Computed values

compound & space group & case & functional & remark & result & expt. \\
\hline
NaC4N3 & R-3c & - & r²SCAN & - & magnetization M 0.00 μB/atom & - \\
MgO2 & Pa-3 & - & r²SCAN & the crystal is unstable & ΔE for O2 release -0.67 eV per molecule & - \\
AgPS3 & C2/m & - & r2SCAN+D4 & - & formation energy per atom -0.24 eV per atom & - \\
Ba2Sr(PO4)2 & R-3m & - & HSE06 & - & calculated energy gap 7.24 eV & - \\
lithium ruthenium niobium oxide (Li2RuNbO6) & R3, rhombohedral & - & r²SCAN & - & maximum local magnetic moment 1.44 Bohr magnetons; magnetisation μ_0M 0.00 T; FM stabilisation energy against the most favourable competing order -48 meV per magnetic atom & - \\
rutile-type OsO2 & - & - & PBE & - & shear modulus 101 GPa; elastic modulus 270 GPa & - \\
actinium nickel chromium oxide (Ac2NiCrO6) & C2/m, monoclinic & - & r2SCAN+U & - & formation energy per atom -2.86 eV per atom & - \\
CoTe & P63/mmc & double counting: fixed, kelvin: 600 & PBEsol+DMFT at 600 K with a fixed double counting, paramagnetic & - & PM-state E_gap (DMFT) 0.0 eV; mass renormalisation factor within DMFT 2.3; Sommerfeld coefficient γ per formula unit from DMFT 10.0 mJ/(mol K²); largest long-lived local moment along one axis in paramagnetic DMFT 0.7 Bohr magnetons; largest single-axis instantaneous local moment from dynamical mean-field theory 1.51 Bohr magnetons & - \\
V2C & Pbcn & - & PBE & - & formation energy per atom -0.49 eV per atom & V2C (phase not stated): formation enthalpy -35.4 kcal/mol (298 K) \\
cesium molybdenum chloride (CsMoCl4) & P4/mmm, tetragonal & transition: Néel & r2SCAN+U+rVV10 fit to orders, mean field & - & molecular-field Néel point (fit to ordered spin states) 319 K & - \\
Ce-Co-Al compound CeCo3Al6 & Pmma, orthorhombic & - & r²SCAN & - & ρ 5.26 g/cm3; decomposition energy ΔE_d (compound minus competing phases) 75 meV atom⁻¹; cohesive energy of the solid 4.40 eV per atom; total DOS at the Fermi energy 0.64 per eV per atom & - \\
Yb2SiO4 & C2/m, monoclinic & - & r²SCAN & - & calculated energy gap 0.11 eV & - \\